r²SCAN+rVV10 run on Y2O in P-3m1 finished: computed band gap E_g = 0.0 eV
GW (G₀W₀@PBE) run on MgTiF6 in R-3 finished: computed band gap E_g = 8.8 eV
HISS run on Pt5PbP in P4/mmm finished: computed band gap E_g = 0.0 eV
HSE06 run on Mg2Sc2Pd3Pt9 in Fmm2 finished: computed band gap E_g = 0.0 eV
WC run on Ta2Co3NiSi4 in C222, lattice parameters set to Hf2Co3NiSi4 values finished: computed band gap E_g = 0.0 eV
rMS-RPBEl run on Rb2CaBr4 in I4/mmm finished: computed band gap E_g = 4.9 eV
r²SCAN run on Lu6MnAs2 in P-62m finished: computed band gap E_g = 0.0 eV
PBEsol run on Ag5Au2SnSb in Imm2 finished: computed band gap E_g = 0.0 eV